Calculated properties

trigonal KRuInH6 in P312, ruthenium-99 Mössbauer spectra by r²SCAN => ruthenium isomer shift referenced to metallic ruthenium -0.20 mm/s, Ru quadrupole coupling constant 0.03 mm/s, main component Vzz of the EFG tensor at Ru 0.39 ×10²¹ V/m², EFG asymmetry (Ru) 0.00
monoclinic Tl2VHCl6 in P2_1/c by r2SCAN+U+rVV10 => depth of the other spin channel's band edge below the valence band maximum 0.47 eV, opposite-spin conduction band edge above the CBM 1.21 eV
monoclinic LaPt2Al3 in C2/m by r²SCAN => ε1 at 633 nm -6.7, imaginary dielectric function ε2(633 nm) 12
triclinic Bi3VO7 in P-1 by r²SCAN => mean atomic volume 15.6 Å³/atom
monoclinic C2H10N2O6P2Zn2 in P2_1/c by r2SCAN+rVV10 => mean atoms-in-molecules (AIM) basin volume for N 13.3 Å³, mean atoms-in-molecules (AIM) basin volume for H 5.8 Å³, mean atoms-in-molecules (AIM) basin volume for Zn 11.5 Å³, mean atoms-in-molecules (AIM) basin volume for C 7.7 Å³, mean atoms-in-molecules (AIM) basin volume for P 3.9 Å³, mean atoms-in-molecules (AIM) basin volume for O 17.3 Å³
CsTiPS5 in P-1 by r2SCAN+rVV10 shifted to the HSE06 gap => theoretical absorption onset relative to the band gap 0.23 eV, direct absorption edge (α = 10 μm⁻¹) 2.62 eV, absorption coefficient at 589 nm from direct transitions 0.00 per μm, maximum theoretical PV efficiency for a 0.5-micrometer-thick absorber (direct absorption only) 14.1 %
tetragonal ZnGa8Al5 in I-4 by r²SCAN => D(EF) 0.35 per eV per atom
tetragonal CePtGa3 in I4mm by r²SCAN => theoretical Eg (with SOC) 0.00 eV
orthorhombic Rb2OsF8 in Imm2 by r²SCAN => E_f -2.35 eV per atom
monoclinic ZnFe3(P2O7)2 in P2_1/c by r2SCAN+U => occupation n_3d per Zn atom 10, DOS-weighted average of E − E_VBM over occupied Zn 3d states -6.35 eV, occupation n_3d per Fe atom 6.2, DOS-weighted average of E − E_VBM over occupied Fe 3d states -3.55 eV, occupation n_3p per P atom 1.0, DOS-weighted average of E − E_VBM over occupied P 3p states -6.96 eV
monoclinic In(SeH)Se in Cc by r2SCAN+rVV10 => in-plane electron effective mass 0.18 m0, DOS effective mass md* of the conduction band 0.18 m0, 300 K effective density of conduction-band states NC 1.9e+18 cm⁻³, E_CB2 − E_CB1 1.54 eV, hole effective mass mh* 1.1 m0, hole eff. mass (in-plane) 0.78 m0
monoclinic Rb2Sb2OF10 in P2_1/c by HSE06 => theoretical Eg^dir 6.28 eV, theoretical Eg (with SOC) 6.28 eV, theoretical smallest direct gap including spin–orbit coupling (SOC) 6.28 eV
orthorhombic TiNi2Ga2 in Pmmn by r²SCAN => interband ε2 at 3 eV 20, interband ε2 at 5 eV 10
monoclinic VP3O9 in Cc by HSE06 => theoretical Eg^dir 3.43 eV
tetragonal Ti4Co5Cu in P4/mmm by r²SCAN => mean atomic volume 12.9 Å³/atom
HfV2Mo in Immm by r²SCAN => absolute value of the spin moment μS at the V site (SOC included) 1.29 Bohr magnetons, absolute value of the spin moment μS at the Mo site (SOC included) 0.41 Bohr magnetons